Within harmonic transition-state theory on r2SCAN+rVV10//rev-vdW-DF2, the reaction Si3H8* → SiH3SiH2SiH2* + H* on Si-terminated IrSi(011) (axes b < a < c) precovered with 2.5 CH2CHCH2 per nm² (1.57 nm² cell) (remark: the same calculation in rev-vdW-DF2 missed its lab check on clean surfaces' barriers; the layer rearranges into a higher form than its reference, and a lower one may exist; an adsorbate has partly split; an adsorbed state may be short-lived; the saddle has no imaginary mode on a rigid slab; the saddle is mainly another motion than the bond's breaking) is found to have a common logarithm of the rate constant of the back reaction in s⁻¹ per site, at 300 °C and unit coverages of -5.8.

Within harmonic transition-state theory on r2SCAN+rVV10//rev-vdW-DF2, the MoSi2(110) surface step SiBr3N(CH3)2(a) → SiBr2N(CH3)2(a) + Br(a) (tetragonal phase, Mo/Si-terminated) (remark: the same calculation in rev-vdW-DF2 missed its lab check on barriers; further bonds break past the saddle) is found to have a common logarithm of the rate constant of the back reaction in s⁻¹ per site, at 300 °C and unit coverages of 5.1 and a log10 of the reactive uptake coefficient per gas-surface collision at T = 300 °C of 0.0.

HCOOH* decomposition to COOH* and H* on the (211) face of iridium carrying 1.6 acetylacetonate groups per square nanometer (1.82 nm² cell, acac: acetylacetonate) was studied in harmonic transition-state theory on optB88-vdW//rev-vdW-DF2 (remark: the same calculation in rev-vdW-DF2 missed its lab check on clean surfaces' barriers; the layer has a lower arrangement that the search missed; counts from the reactant's rearranged layer; the top may be too high, as its layer is in a higher form than the reactant's; the search may have missed a lower arrangement of the layer), where its common logarithm of the rate constant of the back reaction in s⁻¹ per site, at 300 °C and unit coverages equals 0.0.

Within harmonic transition-state theory on rev-vdW-DF2, the reaction Hf(CH3)2Cp2* → Hf(CH2)(CH3)Cp2* + H* on Hf/N-terminated HfN(100) (remark: this method missed its lab check on barriers; the barrier may be too low, as DFT didn't follow the whole path) is found to have a common logarithm of the rate constant of the back reaction in s⁻¹ per site, at 300 °C and unit coverages of -0.6 and a log10 of the reactive uptake coefficient per gas-surface collision at T = 300 °C of -5.1.

the reaction Ni(tmeda)(C2H5)Cl* + H* → Ni(tmeda)Cl* + C2H6* on Al-terminated NiAl(100) (tmeda: tetramethylethylenediamine) was studied in harmonic transition-state theory on RPBE//rev-vdW-DF2 (remark: an earlier saddle may be higher), where its common logarithm of the rate constant of the back reaction in s⁻¹ per site, at 300 °C and unit coverages equals -8.3.

the reaction Cu(hfac)* → Cu* + hfac* on Al/Cu-terminated θ-CuAl2(101) (hfac: hexafluoroacetylacetonate) was studied in harmonic transition-state theory on rev-vdW-DF2 (remark: this method missed its lab check on barriers; the surface itself rearranges; the saddle has no imaginary mode on a rigid slab; the barrier may be far too high, as the path may not begin at the reactant's lowest pose), where its common logarithm of the rate constant of the back reaction in s⁻¹ per site, at 300 °C and unit coverages equals 8.2.

Within harmonic transition-state theory on RPBE//rev-vdW-DF2, the reaction ZrCp2Cl2* + SiCl3* → ZrCp2Cl* + SiCl4* on Si-terminated ZrSi2(021) (axes c < a < b) (remark: a lower minimum than the products' lies just after the saddle) is found to have a common logarithm of the rate constant of the back reaction in s⁻¹ per site, at 300 °C and unit coverages of 3.8.

Within harmonic transition-state theory on r2SCAN+rVV10//rev-vdW-DF2, the elementary step HCOOH* → HCOO* + H* on (CH3)3CN-covered Mo(321) with 3.0 preadsorbed (CH3)3CN per nm² (slab area 1.67 × 10⁻¹⁴ cm² per cell) (remark: the same calculation in rev-vdW-DF2 missed its lab check on clean surfaces' barriers; the layer rearranges into a higher form than its reference, and a lower one may exist; the layer has a lower arrangement that the search missed; counts from the reactant's rearranged layer; the search may have missed a lower arrangement of the layer) is found to have a common logarithm of the rate constant of the back reaction in s⁻¹ per site, at 300 °C and unit coverages of -5.8.

SiH3Cl(ads) → SiH3(ads) + Cl(ads) on acac-precovered (1.9 nm⁻²) Ni/Si-terminated NiSi(111) (1.54 nm² cell, acac: acetylacetonate) was studied in harmonic transition-state theory on RPBE//rev-vdW-DF2 (remark: getting through the layer probably has a higher barrier), where its common logarithm of the rate constant of the back reaction in s⁻¹ per site, at 300 °C and unit coverages equals -0.6 and its common logarithm of the reaction probability per surface collision from the gas phase at 300 °C, layer blocking not included equals -10.3.

Within harmonic transition-state theory on optB88-vdW//rev-vdW-DF2, the reaction SiH3CH3* → SiH2CH3* + H* on Si-terminated TaSi2(10-12) precovered with 3.9 N(CH3)2 per nm² (1.53 nm² cell) (remark: the same calculation in rev-vdW-DF2 missed its lab check on clean surfaces' barriers; the surface itself rearranges; the layer rearranges into a higher form than its reference, and a lower one may exist; getting through the layer probably has a higher barrier) is found to have a common logarithm of the rate constant of the back reaction in s⁻¹ per site, at 300 °C and unit coverages of 5.4 and a common logarithm of the reaction probability per surface collision from the gas phase at 300 °C, layer blocking not included of -2.8.

Within harmonic transition-state theory on r2SCAN+rVV10//rev-vdW-DF2, the reaction CH3CH(CH3)C(CH3)CH3* → CH3C(CH3)C(CH3)CH3* + H* on Al/Ru-terminated RuAl(110) (remark: the same calculation in rev-vdW-DF2 missed its lab check on barriers; the slab's lower magnetic state isn't used) is found to have a common logarithm of the rate constant of the back reaction in s⁻¹ per site, at 300 °C and unit coverages of 6.6.

Within harmonic transition-state theory on optB88-vdW//rev-vdW-DF2, Mo(NH3)I2* dissociation to Mo(NH2)I2* and H* on the Mo/N termination of β-Mo2N(001) (remark: the same calculation in rev-vdW-DF2 missed its lab check on barriers; the program warned about an electronic state; the barrier may be too low, as DFT didn't follow the whole path) is found to have a common logarithm of the rate constant of the back reaction in s⁻¹ per site, at 300 °C and unit coverages of -2.0.

Within harmonic transition-state theory on r2SCAN+rVV10//rev-vdW-DF2, SiHCl3(ads) → SiHCl2(ads) + Cl(ads) on Si-terminated PtSi(011), axes b < a < c, at an F precoverage of 5.1 nm⁻² (slab area 1.58 × 10⁻¹⁴ cm² per cell) (remark: the same calculation in rev-vdW-DF2 missed its lab check on clean surfaces' barriers; the surface itself rearranges; the layer rearranges into a higher form than its reference, and a lower one may exist) is found to have a common logarithm of the rate constant of the back reaction in s⁻¹ per site, at 300 °C and unit coverages of -2.5.

the reaction SiHCl3* → SiHCl2* + Cl* on Si-terminated Mo3Si(110) precovered with 3.7 N(CH3)2 per nm² (1.35 nm² cell) was studied in harmonic transition-state theory on r2SCAN+rVV10//rev-vdW-DF2 (remark: the same calculation in rev-vdW-DF2 missed its lab check on clean surfaces' barriers; the layer rearranges into a higher form than its reference, and a lower one may exist; the barrier may be too high, as the path starts above the reactants' lowest state; the search may have missed a lower arrangement of the layer; a lower path may have been missed; DFT didn't follow the whole path), where its common logarithm of the rate constant of the back reaction in s⁻¹ per site, at 300 °C and unit coverages equals -5.1.

the reaction Ru(PF3)2* → Ru(PF3)* + PF3* on Ru/Si-terminated CsCl-type RuSi(110) precovered with 14.4 Si per nm² (slab area 0.97 × 10⁻¹⁴ cm² per cell) was studied in harmonic transition-state theory on rev-vdW-DF2 (remark: this method missed its lab check on clean surfaces' barriers; an adsorbed state may be short-lived; the barrier may be too high, as the path starts above the reactants' lowest state; the surface itself rearranges), where its common logarithm of the rate constant of the back reaction in s⁻¹ per site, at 300 °C and unit coverages equals 1.4.

Within harmonic transition-state theory on r2SCAN+rVV10//rev-vdW-DF2, the reaction TiCp2* → Ti(Cp)* + (Cp)* on Si-terminated C49-TiSi2(021) (axes a < c < b) (remark: the same calculation in rev-vdW-DF2 missed its lab check on barriers) is found to have a common logarithm of the rate constant of the back reaction in s⁻¹ per site, at 300 °C and unit coverages of 1.1.

Within harmonic transition-state theory on r2SCAN+rVV10//rev-vdW-DF2, SiH3CH3(ads) → CH3(ads) + SiH3(ads) on NbSi2(10-12) (Si termination, Br precoverage 6.5 nm⁻²) (slab area 1.53 × 10⁻¹⁴ cm² per cell) (remark: the same calculation in rev-vdW-DF2 missed its lab check on clean surfaces' barriers; the surface itself rearranges; the layer rearranges into a higher form than its reference, and a lower one may exist) is found to have a common logarithm of the rate constant of the back reaction in s⁻¹ per site, at 300 °C and unit coverages of -0.7 and a common logarithm of the reaction probability per surface collision from the gas phase at 300 °C, layer blocking not included of -18.0.

the reaction Ru(C2H5)Cp(CO)2* → Ru(C2H5)Cp(CO)* + CO* on Ru(10-15) was studied in harmonic transition-state theory on r2SCAN+rVV10//rev-vdW-DF2 (remark: the same calculation in rev-vdW-DF2 missed its lab check on barriers; an adsorbate's ring lies on the surface, and has nearly left its metal), where its common logarithm of the rate constant of the back reaction in s⁻¹ per site, at 300 °C and unit coverages equals -7.7.

the reaction Rh(MeCp)(chd)* + O* → Rh(cyclo[C(CH2)CHCHCHCH])(chd)* + OH* on Rh(111) (chd: 1,3-cyclohexadiene) was studied in harmonic transition-state theory on RPBE//rev-vdW-DF2 (remark: an adsorbate's ring lies on the surface, and has nearly left its metal), where its common logarithm of the rate constant of the back reaction in s⁻¹ per site, at 300 °C and unit coverages equals -2.8.

Within harmonic transition-state theory on RPBE//rev-vdW-DF2, bond scission in Ta(CH3)2(NH3)Cl2* to give Ta(CH3)(NH3)Cl2* and CH3* on the N-terminated ε-TaN(10-11) slab is found to have a common logarithm of the rate constant of the back reaction in s⁻¹ per site, at 300 °C and unit coverages of 0.2.

the reaction Ni(tmeda)(C2H5)Cl* + H* → Ni(tmeda)Cl* + C2H6* on Al-terminated Ni2Al3(10-11) (tmeda: tetramethylethylenediamine) was studied in harmonic transition-state theory on rev-vdW-DF2 (remark: this method missed its lab check on barriers), where its common logarithm of the rate constant of the back reaction in s⁻¹ per site, at 300 °C and unit coverages equals -10.2.

Within harmonic transition-state theory on RPBE//rev-vdW-DF2, the reaction SiH3CH3* → CH3* + SiH3* on Si-terminated MnP-type RhSi(011) (axes b < a < c) precovered with 12.6 Si per nm² (1.58 nm² cell) (remark: the search may have missed a lower arrangement of the layer) is found to have a common logarithm of the rate constant of the back reaction in s⁻¹ per site, at 300 °C and unit coverages of -10.3 and a log10 of the reactive uptake coefficient per gas-surface collision at T = 300 °C of -20.6.

Within harmonic transition-state theory on rev-vdW-DF2, the reaction Ti(CH3)Cl3* + SiI3* → Ti(CH3)Cl2* + SiClI3* on Si/Ti-terminated Ti5Si3(0001) (remark: this method missed its lab check on barriers; the program warned about an electronic state; an adsorbed state has a lower form, perhaps behind a barrier; a pose with a barely broken bond is lower; only an estimate, as no saddle converged) is found to have a common logarithm of the rate constant of the back reaction in s⁻¹ per site, at 300 °C and unit coverages of 10.3.

Within harmonic transition-state theory on rev-vdW-DF2, the AlI* → Al* + I* step on Al/Co-terminated CoAl(110) carrying a preadsorbed phosphorus density of 5.5 per nm² (slab area 0.91 × 10⁻¹⁴ cm² per cell) (remark: this method missed its lab check on clean surfaces' barriers) is found to have a common logarithm of the rate constant of the back reaction in s⁻¹ per site, at 300 °C and unit coverages of 9.1 and a log10 of the reactive uptake coefficient per gas-surface collision at T = 300 °C of 0.0.